| formula | symmetry | system | functional | remark | theoretical direct band gap [eV] | experiment |
|---|---|---|---|---|---|---|
| K2Ge2Se5 | P21/m, #11 | shear strain of +6.75% between the [001] and [010] directions | MS2 | - | 2.235 | - |
| zinc-blende ZnS | F-43m | +2% biaxial strain in the (111) plane | GW (G0W0@LDA) | - | 2.911 | unstrained ZnS (sphalerite, F-43m): band gap 3.6 eV (at Γ) |
| ordered GaP0.5As0.5 | P3m1, #156 | at the lattice parameters of Al2PAs | GW (G0W0@LDA) | - | 1.176 | GaP0.5As0.5 (alloy, F-43m): smallest direct gap 2.04 eV (polycrystal, 1e+17 carriers per cm³, 300 K, electroreflectance) |
| hexagonal La2O3 | P-3m1, #164 | biaxially strained by +3% in the (0001) plane, cell otherwise fixed | HSE06 hybrid DFT | - | 5.426 | La2O3 (C-form, Ia-3): optical gap 5.6 eV (film, onset of strong absorption, UV absorption edge) |
| ordered Cd0.5Hg0.5Te | P3m1, #156 | - | B3PW91 | - | 0.959 | - |
| ScYSi2O7 | C2, #5 | - | GW (G0W0@PBE) | - | 7.706 | - |
| Al2GaIn3N6 | P3m1, #156 | +1.6% axial strain in the [11-20] direction | DFT-LDA | - | 0.322 | - |
| ordered GeBi2Se1.5Te2.5 | R3m, #160 | - | HSEsol | doubtful: the step to a band edge, which was taken from another method's bands, may not hold here | 0.220 | - |
| In2PCl | Pmn21, #31 | - | DFT (PBE) | - | 0.468 | - |
| ordered Ge0.25Si0.75 | R3m, #160 | biaxially strained by +3% in the (0001) plane, cell otherwise fixed | HSE06 hybrid DFT | - | 1.118 | - |
| AlScO3 | C2/m, #12 | ε_biax = -0.75% in the (001) plane | vdW-DF2 | - | 4.080 | - |
| Zn5CdS6 | Cm, #8 | ε_biax = +2.4% in the (100) plane | DFT (PBE) | - | 1.586 | - |